DFT results

OH-terminated α-cristobalite SiO2(101) with 4.9 single Si-OH groups per nm², band of the rock of CH3 bonded to C (mixed with the twist of CH2 bonded to C and Mo; the higher in wavenumber of 2 such; one mode per cell) at the reacting site after the step O-MoCl4* + BEt3 → O-MoEtCl3* + BEt2Cl (earlier: MoCl5 binds at O-H and loses Cl as HCl), 1.6 nm² supercell
functional: rev-vdW-DF2
remark: such values missed their lab check in r2SCAN+rVV10; the product may have lower forms
ω_harm: 1181 cm^-1